Calculated properties

Calculations on an H atom (neighbours Ga at 1.64 Å (which has 4 O), Zn at 1.78 Å (4 O); nearest O at 2.44 and 2.47 Å) at an O vacancy holding one H (charge 0; as H on metal; the missing O was bonded to 1 Ga and 3 Zn; nearest metals Zn at 1.5 Å, Ga at 2.0 Å, Zn at 2.5 Å, Ga at 3.1 Å and Zn at 3.1 Å) in amorphous InGaZnO_x (In/Ga/Zn molar ratio 1/3/6) with r2SCAN (remark: not checked against measurements; a learned potential made the glass; this form is never the stable one in HSE06) yield a ¹H isotropic hyperfine coupling constant of 17.1 MHz, a principal hyperfine parameter A$_{ii}$ of ¹H (smallest in magnitude) of 15.4 MHz, a principal value of A(¹H) with the second-largest magnitude of 16.1 MHz and a ¹H A-tensor principal value (largest by absolute value) of 19.8 MHz.
Calculations on an H atom (neighbours Ga at 1.57 Å (which has 4 O); nearest O at 2.48 and 2.48 Å) at an O vacancy with one H 2.3 Å away (charge 0; as H on metal; the missing O was bonded to 1 In and 2 Ga; the metals nearest to the vacant site are Ga at 1.7 Å, Ga at 2.0 Å, In at 2.2 Å, Zn at 3.1 Å and Ga at 3.2 Å) in amorphous In-Ga-Zn oxide (In:Ga:Zn = 1:4:1) with r2SCAN (remark: not checked against measurements; a learned potential made the glass; this form is never the stable one in HSE06) yield a ¹H isotropic hyperfine coupling constant of 131 MHz, a principal hyperfine parameter A$_{ii}$ of ¹H (smallest in magnitude) of 128 MHz, a principal value of A(¹H) with the second-largest magnitude of 129 MHz and a ¹H A-tensor principal value (largest by absolute value) of 135 MHz.
Calculations on an H atom (neighbours In at 1.87 Å (which has 5 O), In at 1.92 Å (5 O); nearest O at 2.31 and 2.58 Å) at an O vacancy with one H 3.2 Å away (charge 0; as H on metal; the missing O was bonded to 4 In; the metals nearest to the vacant site are In at 1.9 Å, In at 2.0 Å, In at 2.4 Å, In at 3.8 Å and In at 3.8 Å) in amorphous In-Ga oxide (In:Ga = 3:1) with LAK on r²SCAN geometries (remark: not checked against measurements; a learned potential made the glass; it may ionize in a larger cell; this form is never the stable one in HSE06) yield a ¹H isotropic hyperfine coupling constant of 20.7 MHz, a principal hyperfine parameter A$_{ii}$ of ¹H (smallest in magnitude) of 19.5 MHz, a principal value of A(¹H) with the second-largest magnitude of 19.9 MHz and a ¹H A-tensor principal value (largest by absolute value) of 22.8 MHz.
Calculations on an H atom (neighbours Zn at 1.63 Å (which has 2 O), Ga at 1.77 Å (4 O); nearest O at 2.38 and 2.54 Å) at an O vacancy with one H 2.1 Å away (charge 0; as H on metal; the missing O was bonded to 1 In, 1 Ga and 2 Zn; the metals nearest to the vacant site are Zn at 1.6 Å, Zn at 1.9 Å, In at 2.2 Å, Ga at 3.0 Å and Ga at 3.5 Å) in amorphous InGaZnO_x (In/Ga/Zn molar ratio 1/1/2) with r2SCAN (remark: not checked against measurements; a learned potential made the glass; it may ionize in a larger cell; this form is never the stable one in HSE06) yield a ¹H isotropic hyperfine coupling constant of 92.5 MHz, a principal hyperfine parameter A$_{ii}$ of ¹H (smallest in magnitude) of 89.7 MHz, a principal value of A(¹H) with the second-largest magnitude of 90.1 MHz and a ¹H A-tensor principal value (largest by absolute value) of 97.8 MHz.
Calculations on an H atom (neighbours In at 1.84 Å (which has 4 O), In at 1.91 Å (5 O); nearest O at 2.52 and 2.77 Å) at an O vacancy with one H 2.4 Å away (charge 0; as H on metal; the missing O was bonded to 2 In, 1 Ga and 1 Zn; the metals nearest to the vacant site are In at 2.0 Å, In at 2.0 Å, In at 2.6 Å, In at 3.3 Å and Ga at 3.5 Å) in amorphous InGaZnO_x (In/Ga/Zn molar ratio 5/1/3) with r2SCAN (remark: not checked against measurements; a learned potential made the glass; the structure isn't a minimum in HSE06; it may ionize in a larger cell; this form is never the stable one in HSE06) yield a ¹H isotropic hyperfine coupling constant of 31.3 MHz, a principal hyperfine parameter A$_{ii}$ of ¹H (smallest in magnitude) of 29.9 MHz, a principal value of A(¹H) with the second-largest magnitude of 30.2 MHz and a ¹H A-tensor principal value (largest by absolute value) of 33.7 MHz.
With LAK on r²SCAN geometries, we obtain for an H that isn't a hydroxyl's at an O vacancy holding one H (charge 0; with one electron trapped on metals) in amorphous indium gallium oxide with an atomic In:Ga ratio of 1:5 (remark: not checked against measurements; a learned potential made the glass; such forms are almost never the stable ones; some sites may ionize in a larger cell; some sites aren't minima in HSE06; some sites have a separate and much higher structure than the next lower charge's) an isotropic ¹H hfcc, average of the 9 sites where it's bound to 1 In and 1 Ga of 38 MHz.
With HSE06 on r²SCAN geometries, we obtain for an H atom (neighbours Zn at 1.68 Å (which has 3 O), Zn at 1.72 Å (3 O); nearest O at 2.60 and 2.82 Å) at an O vacancy holding one H (charge 0; as H on metal; the missing O was bonded to 1 Ga and 3 Zn; nearest metals Zn at 1.9 Å, Zn at 2.1 Å, Ga at 2.1 Å, Zn at 3.0 Å and Ga at 3.3 Å) in amorphous Ga-Zn oxide (Ga:Zn = 1:1) (remark: not checked against measurements; a learned potential made the glass; the structure isn't a minimum in HSE06; it may ionize in a larger cell; this form is never the stable one in HSE06) a ¹H isotropic hyperfine coupling constant of 11.4 MHz, a principal hyperfine parameter A$_{ii}$ of ¹H (smallest in magnitude) of 9.9 MHz, a principal value of A(¹H) with the second-largest magnitude of 10.0 MHz and a ¹H A-tensor principal value (largest by absolute value) of 14.4 MHz.
With LAK on r²SCAN geometries, we obtain for an H atom (neighbours Ga at 1.86 Å (which has 4 O); nearest O at 2.43 and 2.44 Å; H at 0.922 Å) at an O vacancy holding two H (charge +1; as H2; the missing O was bonded to 2 Ga and 2 Zn; nearest metals Ga at 2.2 Å, Ga at 2.3 Å, Zn at 2.3 Å, Zn at 2.4 Å and Zn at 3.4 Å) in amorphous gallium zinc oxide with an atomic Ga:Zn ratio of 2:1 (remark: not checked against measurements; a learned potential made the glass; this form is never the stable one in HSE06) a ¹H isotropic hyperfine coupling constant of 240 MHz, a principal hyperfine parameter A$_{ii}$ of ¹H (smallest in magnitude) of 223 MHz, a principal value of A(¹H) with the second-largest magnitude of 224 MHz and a ¹H A-tensor principal value (largest by absolute value) of 273 MHz.